Computed values

c-boron nitride, Ti at the B position, charge 0, spin 1/2, about D2d symmetry, nucleus: B with 4 N at 1.52 to 1.58 Å, 2.62 Å from the atom with the most spin, mean of 8 alike
functional: DD-PBE0 on HSE06 geometries
isotropic ¹¹B hyperfine coupling a: 12.0 MHz
axial ¹¹B hyperfine coupling b (A∥ = a + 2b): 1.39 MHz
quadrupole coupling eQVzz/h of ¹¹B: 0.40 MHz
net spin on the atom (in its Voronoi cell): 0.008 electrons

hafnium orthosilicate (I4$_{1}$/amd, No. 141), B–vacancy complex (B$_\text{Si}$–V$_\text{O}$), charge +2, spin 1/2, about Cs symmetry, nucleus: B with 3 O at 1.34 to 1.41 Å, part of the defect, 1.41 Å from the atom with the most spin
functional: PBEsol on HSE06 geometries
isotropic ¹¹B hyperfine coupling a: -16.9 MHz
axial ¹¹B hyperfine coupling b (A∥ = a + 2b): 2.90 MHz
quadrupole coupling eQVzz/h of ¹¹B: 2.92 MHz
net spin on the atom (in its Voronoi cell): -0.012 electrons